According to band alignment (HSE06, as a correction to r2SCAN+rVV10), a (010)-oriented surface of tsumgallite (GaO(OH)) (against: InP) has a barrier for electrons from InP by HSE06 at the most stable face of 0.73 eV, a barrier for holes from InP by HSE06 at the most stable face of 3.08 eV and a limiting barrier from InP by HSE06 of 0.73 eV.

According to band alignment (HSE06, as a correction to r2SCAN+rVV10), a (110)-oriented surface of cesium silver yttrium chloride (Cs$_2$AgYCl$_6$) [Fm$\bar{3}$m] (against: InP) (remark: about 1.4 eV more on a face of like energy) has a barrier for electrons from InP by HSE06 at the most stable face of 2.02 eV.

According to band alignment (HSE06, as a correction to r2SCAN+rVV10), a (010)-oriented CsRbAgNbS$_4$ surface [C2/c] (against: InP) (remark: about 0.4 eV less on a face of like energy) has a barrier for electrons from InP by HSE06 at the most stable face of 2.27 eV.

At the band alignment (HSE06, as a correction to r2SCAN+rVV10) level, a (0001)-oriented LiBaTeI surface [P$\bar{3}$m1] (against: InP) shows a barrier for electrons from InP by HSE06 at the most stable face of 0.86 eV, a barrier for holes from InP by HSE06 at the most stable face of 1.09 eV and a limiting barrier from InP by HSE06 of 0.86 eV.